Computed values

compound & space group & system & method & result \\
\hline
PuPtP & P6$_3$/mmc & - & DFT (r2SCAN) & largest atomic moment 4.89 μB; magnetisation 0.00 T; size of the spin polarisation at Fermi level 0.00 %; lead of parallel spins over the best other order -6 meV per magnetic atom \\
TiSn$_3$O$_8$ & Cmmm & - & evGW0 & computed band gap 4.6 eV \\
Ta$_6$Si$_5$ & Ibam & - & DFT (r2SCAN) & phonon-limited resistivity at 300 K 98 μΩ cm \\
SrMnTeO$_6$ & P312 & (2$\bar{1}$$\bar{1}$2) surface plane & DFT (r2SCAN) & surface energy 1.1 J/m2 \\
MgAl2GeN4 & Pmn21 & temperature: 300 & Boltzmann equation in the hybrid HSE06 & mean lattice thermal conductivity at 300 K by the Boltzmann equation in HSE06 88.96 W/(m K); lattice thermal conductivity in its worst direction at 300 K by the Boltzmann equation in HSE06 84.43 W/(m K); ratio of the best direction's lattice thermal conductivity to the worst's at 300 K by the Boltzmann equation in HSE06 1.09; mean width of the phonons, as a share of their frequency, in HSE06 at 300 K 0.3 %; share of the lattice thermal conductivity that is tunnelling between modes at 300 K by the Boltzmann equation in HSE06 0.25 % \\
Hf$_4$GaGe & I422 & - & DFT (r2SCAN) & density 12.22 g/cm³; energy above competing phases -15 meV/atom; cohesive energy 5.97 eV/atom; states at Fermi level 0.56 per eV per atom \\
NiV$_2$O$_6$ & C2/m & - & Boltzmann equation in r2SCAN+U & share of the lattice thermal conductivity that is tunnelling between modes at 300 K by the Boltzmann equation in r2SCAN+U 10.00 %; mean width of the phonons, as a share of their frequency, at 300 K by the Boltzmann equation in r2SCAN+U 3.60 % \\
ZnTiNb$_2$O$_8$ & P2 & - & DFT (r2SCAN) & shear modulus 63 GPa; Young's modulus 169 GPa \\
SrRh2Ga3 & Cmcm & - & DFT (r2SCAN) & London penetration depth without defects in r2SCAN, with any correction for spin-orbit coupling 63 nm; coherence length without defects in r2SCAN, with any correction for spin-orbit coupling 4449 nm; product of λ and the phonons' mean square energy in r2SCAN, with any correction for spin-orbit coupling 92 meV²; logarithmic mean energy of the phonons that couple in r2SCAN, with any correction for spin-orbit coupling 13.1 meV \\
Ta$_2$Te$_3$ & C2/m & - & r2SCAN+rVV10 & density 9.34 g/cm³; energy above competing phases -20 meV/atom; cohesive energy 5.26 eV/atom; states at Fermi level 0.32 per eV per atom \\
PbSc$_2$Te$_4$ & I4$_1$/amd & (112) surface plane & r2SCAN+rVV10 & surface energy 0.5 J/m2 \\
GaS & R$\bar{3}$m & - & r2SCAN+D4 & lowest optical vibration at Γ 76 cm⁻¹; highest vibration at Γ, with the longitudinal shift 366 cm⁻¹; largest principal static permittivity 9.46 \\